First-principles data

P<sub>i</sub> in tetragonal germanium oxide was studied in HSE06 (remark: a lower state may be missing; an unsure finite-size correction; the host's gap may be too narrow; this method missed its lab check), where its trap level E<sub>t</sub> − E<sub>v</sub> (5+/3+) equals 2.16 eV and its trap depth E<sub>c</sub> − E<sub>t</sub> (5+/3+) equals 1.65 eV.

Within DD-RSH-CAM, C<sub>i</sub> in CuAu-ordered Ga<sub>0.5</sub>Al<sub>0.5</sub>As (ordered phase of the alloy) (remark: a lower state may be missing; this method missed its lab check) is found to have a trap level E<sub>t</sub> − E<sub>v</sub> (+/0) of 0.49 eV and a trap depth E<sub>c</sub> − E<sub>t</sub> (+/0) of 1.55 eV.

a single O atom adsorbed on free-standing puckered GeS monolayer was studied in r²SCAN+rVV10 + SOC (remark: the same atoms are lower as another defect; one charge is never the lowest in HSE06 (negative U); such values missed their lab check), where its trap level E<sub>t</sub> − E<sub>v</sub> (+/0) equals -0.70 eV, its trap depth E<sub>c</sub> − E<sub>t</sub> (+/0) equals 2.66 eV, its absolute (+1/0) transition level (vacuum level = 0) equals -6.04 eV, its trap level E<sub>t</sub> − E<sub>v</sub> (0/-) equals 1.97 eV, its trap depth E<sub>c</sub> − E<sub>t</sub> (0/-) equals -0.02 eV and its absolute (0/-1) transition level (vacuum level = 0) equals -3.36 eV.

Within DD-PBE0 on r²SCAN geometries, indium interstitial in amorphous Ta<sub>2</sub>O<sub>5</sub> (mean of per-cell minimum-energy sites) (remark: not checked against measurements; a learned potential made the glass) is found to have a trap level E<sub>t</sub> − E<sub>v</sub> (3+/+) of 3.39 eV.

Experimentally, Ga2O3 (β, C2/m) has a defect level above the valence band of 0.165 eV (film, for N, acceptor). Within DD-RSH-CAM, N on O's site in β-Ga2O3 (space group C2/m) (on the 4i site with 3 Ga neighbours at a mean 1.87 Å) (remark: the host's gap may be too wide; this method missed its lab check) is found to have a trap level E<sub>t</sub> − E<sub>v</sub> (+/0) of 2.60 eV, a trap depth E<sub>c</sub> − E<sub>t</sub> (+/0) of 3.15 eV, a trap level E<sub>t</sub> − E<sub>v</sub> (0/-) of 4.29 eV and a trap depth E<sub>c</sub> − E<sub>t</sub> (0/-) of 1.46 eV.

Ni adatom on a freestanding 1T-phase ZrS<sub>2</sub> monolayer was studied in dielectric-dependent range-separated hybrid r²SCAN (remark: such values missed their lab check), where its trap level E<sub>t</sub> − E<sub>v</sub> (2+/+) equals 0.69 eV, its trap depth E<sub>c</sub> − E<sub>t</sub> (2+/+) equals 2.17 eV, its absolute (+2/+1) transition level (vacuum level = 0) equals -6.82 eV, its trap level E<sub>t</sub> − E<sub>v</sub> (+/0) equals 1.40 eV, its trap depth E<sub>c</sub> − E<sub>t</sub> (+/0) equals 1.45 eV and its absolute (+1/0) transition level (vacuum level = 0) equals -6.10 eV.

Within r²SCAN with HSE06 band edges + a polaron self-interaction correction, Li<sub>In</sub> in bixbyite indium sesquioxide (space group Ia-3) (Wyckoff position 24d, coordinated by 6 O at an average distance of 2.19 Å) (remark: a charge may not be stable; the host's gap may be too narrow; the carriers probably lie mostly on the host's atoms) is found to have a trap level E<sub>t</sub> − E<sub>v</sub> (0/-) of 1.64 eV, a trap depth E<sub>c</sub> − E<sub>t</sub> (0/-) of 0.97 eV, a trap level E<sub>t</sub> − E<sub>v</sub> (-/2-) of 1.70 eV and a trap depth E<sub>c</sub> − E<sub>t</sub> (-/2-) of 0.91 eV.

Within HSE06, Be<sub>C</sub> in cubic diamond (carbon) (remark: the host's gap may be too narrow) is found to have a trap level E<sub>t</sub> − E<sub>v</sub> (+/0) of 0.44 eV, a trap depth E<sub>c</sub> − E<sub>t</sub> (+/0) of 4.86 eV, a trap level E<sub>t</sub> − E<sub>v</sub> (0/-) of 0.94 eV, a trap depth E<sub>c</sub> − E<sub>t</sub> (0/-) of 4.36 eV, a trap level E<sub>t</sub> − E<sub>v</sub> (-/2-) of 2.15 eV and a trap depth E<sub>c</sub> − E<sub>t</sub> (-/2-) of 3.15 eV.

Within HSE06, P on N's site in wurtzite AlN (space group P63mc) (remark: the host's gap may be too narrow) is found to have a trap level E<sub>t</sub> − E<sub>v</sub> (2+/+) of 0.55 eV, a trap depth E<sub>c</sub> − E<sub>t</sub> (2+/+) of 5.04 eV, a trap level E<sub>t</sub> − E<sub>v</sub> (+/0) of 0.94 eV and a trap depth E<sub>c</sub> − E<sub>t</sub> (+/0) of 4.66 eV.

Within r²SCAN+rVV10 with HSE06 band edges + a hydrogenic model with r²SCAN's band mass, Mg<sub>i</sub> in ordered InAs<sub>0.25</sub>P<sub>0.75</sub> (space group P-43m) (ordered phase of the alloy) (remark: a lower state may be missing) is found to have a trap level E<sub>t</sub> − E<sub>v</sub> (2+/+) of 1.12 eV, a trap depth E<sub>c</sub> − E<sub>t</sub> (2+/+) of 0.03 eV, a trap level E<sub>t</sub> − E<sub>v</sub> (+/0) of 1.14 eV and a trap depth E<sub>c</sub> − E<sub>t</sub> (+/0) of 0.01 eV.

Ru<sub>i</sub> in α-aluminum trifluoride was studied in HSE06 (remark: a lower state may be missing; less sure for a partly filled d or f shell; the host's gap may be too narrow; this method missed its lab check), where its trap level E<sub>t</sub> − E<sub>v</sub> (2+/+) equals 4.67 eV, its trap depth E<sub>c</sub> − E<sub>t</sub> (2+/+) equals 5.86 eV, its trap level E<sub>t</sub> − E<sub>v</sub> (+/0) equals 8.04 eV, its trap depth E<sub>c</sub> − E<sub>t</sub> (+/0) equals 2.50 eV, its trap level E<sub>t</sub> − E<sub>v</sub> (0/-) equals 8.48 eV and its trap depth E<sub>c</sub> − E<sub>t</sub> (0/-) equals 2.06 eV.

Within DD-RSH-CAM, As<sub>Cd</sub> in wurtzite cadmium(II) sulfide (space group P6<sub>3</sub>mc) is found to have a trap level E<sub>t</sub> − E<sub>v</sub> (3+/+) of 0.78 eV, a trap depth E<sub>c</sub> − E<sub>t</sub> (3+/+) of 2.03 eV, a trap level E<sub>t</sub> − E<sub>v</sub> (+/0) of 2.31 eV and a trap depth E<sub>c</sub> − E<sub>t</sub> (+/0) of 0.50 eV.